{"formula": "Ba6Mo3O14", "sg": "P3", "xc": "r²SCAN", "formation enthalpy [eV per atom]": -2.73}
{"formula": "hexagonal Au3PdNi8", "sg": "P-6m2, hexagonal", "xc": "r²SCAN", "formation enthalpy [eV per atom]": 0.22}
{"formula": "NiAuPd3Ga", "sg": "P-6m2", "xc": "RPA@r²SCAN", "formation enthalpy [eV per atom]": -0.21}
{"formula": "HgTaNi2", "sg": "P4/mmm", "xc": "RPA@r²SCAN", "formation enthalpy [eV per atom]": -0.08}
{"formula": "AgSbTe2", "sg": "Amm2", "xc": "PBEsol", "formation enthalpy [eV per atom]": -0.01, "experiment": "AgSbTe2 (Fm-3m): formation enthalpy -44.5 kJ/mol (298 K, EMF)"}
{"formula": "hexagonal AgCu2", "sg": "P6_3/mmc, hexagonal", "xc": "PBEsol", "formation enthalpy [eV per atom]": 0.18}
{"formula": "triclinic C16H4I4N4", "sg": "P-1, triclinic", "xc": "PET-OMAD-S+D3(BJ) (machine-learned potential)", "formation enthalpy [eV per atom]": 0.19}
{"formula": "hexagonal Fe4UB", "sg": "P6/mmm, hexagonal", "xc": "MACE-MPA-0 (machine-learned potential)", "formation enthalpy [eV per atom]": -0.17}
{"formula": "tetragonal Sn5SSe4", "sg": "I4/m, tetragonal", "xc": "HSE06", "remark": "doubtful: it includes the strain energy of another functional's geometry", "formation enthalpy [eV per atom]": -0.37}
{"formula": "tetragonal HgCdO2", "sg": "P4/nmm, tetragonal", "xc": "SOGGA", "formation enthalpy [eV per atom]": -0.63}
{"formula": "Ti2Ta2Ru2Co3Ni3", "sg": "Cm", "xc": "r²SCAN", "formation enthalpy [eV per atom]": -0.19}
{"formula": "LiSc4Ru2", "sg": "R-3m", "xc": "rVV10", "remark": "doubtful: it includes the strain energy of another functional's geometry", "formation enthalpy [eV per atom]": -0.32}
{"formula": "monoclinic SnZr3Se2Te6", "sg": "P2/m, monoclinic", "xc": "PET-OMAD-S (machine-learned potential)", "remark": "doubtful: it includes the strain energy of another functional's geometry", "formation enthalpy [eV per atom]": -0.77}
{"formula": "tetragonal Al2InVSr2S8", "sg": "P-42m, tetragonal", "xc": "LDA", "remark": "doubtful: it includes the strain energy of another functional's geometry", "formation enthalpy [eV per atom]": -1.32}
{"formula": "trigonal Pb2Zn2SSe3", "sg": "P3m1, trigonal", "xc": "HSE06", "formation enthalpy [eV per atom]": -0.60}
{"formula": "orthorhombic NiPdCo2Pt4", "sg": "Amm2, orthorhombic", "xc": "HSE06", "remark": "doubtful: it includes the strain energy of another functional's geometry", "formation enthalpy [eV per atom]": -0.30}